## NaInTe2 in I4/mcm, neutral vacant In site, In-rich
r2SCAN results
defect formation energy: 3.09 eV

## Mg2HgTe3 in Cc
HSE06 results
theoretical smallest direct band-gap energy E_g,dir: 2.08 eV
theoretical E_g (with SOC): 1.80 eV

## fresnoite-type Ba2VSi2O8
r2SCAN results
E_form: -3.14 eV per atom

## AlTaO4(111) surface in Pbcn
r2SCAN results
surface energy γ: 1.48 J/m2